{"formula": "Ba2CuOsO6", "sg": "I4/mmm", "xc": "r2SCAN+U", "L* value": 55, "a* coordinate in CIELAB color space": 1, "yellowness (b*)": -7, "C* value in CIELAB color space": 7}
{"formula": "CsZr2(AsO4)3", "sg": "R-3c", "xc": "DFT (r2SCAN)", "splitting of the top two valence bands [eV]": 0.00}